Q: What does SCAN+rVV10 give for As substituting for N in rock-salt HfN [Fm-3m] (1 in 27) (remark: doubtful: it includes the strain energy of another functional's geometry)?
A: The energy of substitution is 5.75 eV.

Q: What does HSEsol give for a (001) film of PtCu2 (about 11 Å thick, with Fe for the outermost Cu)?
A: The calculated band gap is 0.00 eV.

Q: What does r2SCAN give for lithium hexafluorogermanate (Li2GeF6) [P42/mnm]?
A: The calculated minimum direct band gap is 7.249 eV.

Q: What does LDA give for antifluorite dilithium sulfide [Fm-3m]?
A: The calculated max. energy gap near E_F is 3.161 eV and the calculated E_gap (HOMO-LUMO) is 3.161 eV.